[rev-vdW-DF2] reaction Rh(acac)(cod)* → Rh(cyclo[CCH2CH2CHCHCH2CH2CH])(acac)* + H* on Rh(211) precovered with 11.2 B per nm², 1.78 nm² cell, acac: acetylacetonate, cod: 1,5-cyclooctadiene (remark: this method missed its lab check on clean surfaces' barriers; the clean surface was searched harder than the layer; it binds differently on the clean surface): transition-state destabilisation relative to the clean surface, both energies referenced to the gas (positive = less stable) = 0.78 eV
[r²SCAN+rVV10//rev-vdW-DF2] MoO2I2* + Si* → MoO2I* + SiI* on Mo(110) predosed to 10.7 Si per nm², 1.12 nm² cell (remark: the same calculation in rev-vdW-DF2 missed its lab check on clean surfaces' barriers; a lower path, on which other bonds change too, may exist; only an estimate, as no saddle converged; a reactant or product has no intact minimum; further bonds break past the saddle): transition-state destabilisation relative to the clean surface, both energies referenced to the gas (positive = less stable) = 2.82 eV
[optB88-vdW//rev-vdW-DF2] splitting of surface-bound CH3CH2OH into surface-bound CH2CH2OH and H on the ruthenium (0001) surface already carrying 1.9 cyclopentadienyl ligands per square nanometer, 1.59 nm² cell (remark: the same calculation in rev-vdW-DF2 missed its lab check on clean surfaces' barriers; the clean surface's cell may differ in width): transition-state destabilisation relative to the clean surface, both energies referenced to the gas (positive = less stable) = 0.28 eV
[r²SCAN+rVV10//rev-vdW-DF2] step NH3* → NH2* + H* on hfac-precovered Ir(211) (1.6 hfac/nm²), 1.82 nm² cell, hfac: hexafluoroacetylacetonate (remark: the same calculation in rev-vdW-DF2 missed its lab check on clean surfaces' barriers; the clean surface's cell may differ in width): transition-state destabilisation relative to the clean surface, both energies referenced to the gas (positive = less stable) = -0.09 eV
[RPBE//rev-vdW-DF2] the reaction SiH2Cl2* → SiHCl2* + H* on Si-terminated tetragonal WSi2(112) precovered with 6.4 Br per nm², 1.24 nm² cell (remark: the layer has a lower arrangement that the search missed; the barrier may be too high, as the path starts above the reactants' lowest state; the surface itself rearranges; the layer rearranges into a higher form than its reference, and a lower one may exist; it binds differently on the clean surface): transition-state destabilisation relative to the clean surface, both energies referenced to the gas (positive = less stable) = 2.15 eV
[rev-vdW-DF2] elementary step Ni(CH2CHCH2)* → Ni(CH2CHCH)* + H* on NiAl(110) (Al/Ni termination, Al(CH3) precoverage 6.4 nm⁻²), 0.94 nm² cell (remark: this method missed its lab check on clean surfaces' barriers; the layer rearranges into a higher form than its reference, and a lower one may exist; it binds differently on the clean surface): transition-state destabilisation relative to the clean surface, both energies referenced to the gas (positive = less stable) = 0.17 eV
[r²SCAN+rVV10//rev-vdW-DF2] the reaction SiH4* → SiH3* + H* on Co/Si-terminated CoSi(100) precovered with 13.7 Si per nm², 1.17 nm² cell (remark: the same calculation in rev-vdW-DF2 missed its lab check on clean surfaces' barriers; the slab's lower magnetic state isn't used; it binds differently on the clean surface; the clean surface's value is doubtful): transition-state destabilisation relative to the clean surface, both energies referenced to the gas (positive = less stable) = 1.53 eV
[RPBE//rev-vdW-DF2] reaction HBr* → Br* + H* on Si-terminated NbSi2(10-12) precovered with 6.5 Br per nm², 1.53 nm² cell (remark: the surface itself rearranges; the clean surface's value is doubtful): transition-state destabilisation relative to the clean surface, both energies referenced to the gas (positive = less stable) = 0.96 eV